monoclinic Nb5 Ni6 Sn6 [Cm], temperature: 1200 by PET-MAD, by classical dynamics => mean αL (300–1200 K) from uMLIP molecular dynamics 8.7 ppm/K
cubic Ga1 Ni4 Si7 [P-43m], temperature: 1200 by PET-MAD, by classical dynamics => mean αL (300–1200 K) from uMLIP molecular dynamics 14.4 ppm/K
tetragonal Al2 Bi2 K1 Ru6 Ti6 [P-4m2], temperature: 1200 by PET-MAD, by classical dynamics => mean αL (300–1200 K) from uMLIP molecular dynamics 13.9 ppm/K